Calculated properties

* La$_{2}$N$_{4}$W (space group Fddd), (0 1 0) slab, 8.0 Å film: r2SCAN meta-GGA ionization energy 4.38 eV
* Fe$_{2}$Si$_{3}$ (space group P-3m1), Ru dopant on a Fe site (Ru$_\text{Fe}$), 1 in 18: DFT-LDA (remark: doubtful: it includes the strain energy of another functional's geometry) substitutional energy 0.56 eV